Computed values

PbVO3 (Pm-3m), constrained to the PbSbO3 lattice | PBE | magnetic moment per atom: 0.20 μB per atom